Calculated properties

According to DFT-r2SCAN, Hf$_6$FeBi$_2$ (P$\bar{6}$2m, #189) has a Bi 6p orbital occupancy per atom of 3.6 and an E$_F$-referenced center of mass of the occupied Bi 6p partial DOS of -3.88 eV.